DFT results

ordered Cd0.8Hg0.2S0.2Te0.8 (No. 160)
functional: N12
heat of formation: -0.3 eV per atom